ωB97M-V//r2SCAN+rVV10 run on amorphous SiO2 with 4.1 OH/nm², trichloro(cyclopentadienyl)hafnium adsorbed on a full inhibitor layer of bis(dimethylamino)dimethylsilane (bound by SiMe2(NMe2)2 + H* → SiC4H12N* + C2H7N; 2.1 per nm²), less one molecule per cell,, 1.45 nm² periodic slab model (remark: not checked against measurements; one patch of a glass that a learned potential made; the reference layer relaxed to a lower form; the slab has a lower form) finished: molecular E_ads, negative for exothermic adsorption = -0.81 eV
r2SCAN+rVV10 run on single Cr atom on free-standing ML 1H-MoS2 with an in-plane S divacancy, both vacancies in the top face at adjacent sites, adsorption minimum, atom coming from beneath the sheet finished: net atomic charge of Cr from Bader analysis = 0.96 e, Hirshfeld spin moment of Cr = 4.24 μB, total magnetisation = 4 μB, distance of closest approach between Cr and S atoms = 2.36 Å, distance of closest approach between Cr and Mo atoms = 2.89 Å
optB88-vdW//r2SCAN+rVV10 run on amorphous TiO2 with 4.1 OH/nm², tetrakis(dimethylamido)hafnium adsorbed on a full inhibitor layer of trimethoxy(propyl)silane (bound by Si(nPr)(OMe)3 + H* → SiC5H13O2* + CH4O; 2.0 per nm²), less one molecule per cell,, 1.46 nm² periodic slab model (remark: not checked against measurements; one patch of a glass that a learned potential made) finished: molecular E_ads, negative for exothermic adsorption = -1.26 eV
DFT-r2SCAN run on tetragonal (P42/nmc) ZrO2 with Al on 6.25% of the cation sites and compensating vacancies on 1.56% of the O sites, clamped to the polar phase's (111) plane at -2% biaxial strain, in its own lowest orientation, one quasi-random Zr30Al2O63 cell (remark: the same calculation in r2SCAN+rVV10 missed its lab check; the tetragonal cell is distorted, and is tetragonal only on average) finished: mean static k value at fixed strain = 33.6, out-of-plane static permittivity at fixed strain, fourfold axis about 55° from the film normal = 35.3, smallest principal static relative permittivity, strain-clamped = 19.1, middle principal static relative permittivity at fixed strain = 39.3, largest principal static dielectric constant at fixed strain = 42.3
LAK + Boltzmann transport with a constant relaxation time run on Pt7Cu (space group Fm-3m), relaxed using the r2SCAN functional (remark: the same calculation in r2SCAN missed its lab check on Hall coefficients for a constant mean free path; the mean Hall coefficient's sign depends on the scattering that is assumed) finished: weak-field ordinary Hall coefficient at 295 K = -0.794 ×10⁻¹⁰ m³/C
PBE0-D3(BJ)//ωB97X-D3(BJ) run on the gas-phase dissociative electron attachment e⁻ + Ru(OH) → Ru + OH⁻ (remark: not checked against measurements; an atom's spin-orbit lowering may be too small) finished: thermochemical threshold at 0 K = 1.61 eV
LAK on r2SCAN geometries run on In-Ga-Zn oxide (amorphous, 3:1:2 metal atomic ratio), O atom (bonded to 1 In, 1 Ga and 1 Zn; 3.70 Å from the defect) at an O vacancy holding one H (charge +1; as H on metal; the missing O was bonded to 3 In; nearest metals In at 2.1 Å, In at 2.2 Å, In at 2.6 Å, Zn at 3.3 Å and Zn at 3.5 Å) (remark: such values missed their lab check; a learned potential made the glass) finished: oxygen-17 quadrupolar coupling C_Q = 3.41 MHz
DFT-r2SCAN run on Mg-Zr co-doped wurtzite AlN with 16.7% Mg and 16.7% Zr on the cation sites, σ = 0, single SQS configuration, Al32Mg8Zr8N48 (remark: the same calculation in r2SCAN+rVV10 missed its lab check) finished: ε∞ (E ⊥ c) = 4.91, high-frequency dielectric constant parallel to the c axis = 5.12